LDA against the same structure gives Cs2LiScBr6 (space group #225) (compare: structure) an E − E_ref (LDA, ref: lower-energy structure in the trial report) of 5 meV atom⁻¹.

DFT (r2SCAN) gives La6Pd7Bi6 (space group Cm) (no spin) an enthalpy of formation of -1.0 eV/atom.